Calculated properties

PET-MAD-S 1.6+D3(BJ) (machine-learned potential) predicts that Cs3Rb2Ca2As3 [Imm2] has a Hill-averaged shear modulus GH of 12.98 GPa, a VRH Young's modulus of 32.40 GPa, a Γ-point frequency of the computational cell's topmost phonon branch of 195.5 cm^-1, a mixing energy relative to Rb5Ca2As3 and Cs5Ca2As3 in the I4/mmm structure of 9.684 meV/atom, a νH of 0.249 and a polycrystalline longitudinal sound velocity of 3.154 km s⁻¹.
r²SCAN predicts that the (10-10) facet of ordered Ge0.75Si0.25 [P63mc] (7.0 Å film, hydrogen-capped) has an ionization potential of 4.7 eV.
PET-OMAD-S (machine-learned potential) predicts that ordered Ta0.5Nb0.5As0.25P0.75 [C2] has a ΔHf of -1.0 eV per atom.
GGA-PBE predicts that WHfN2 [P-6m2] has a mean atomic volume of 11 Å³ per atom.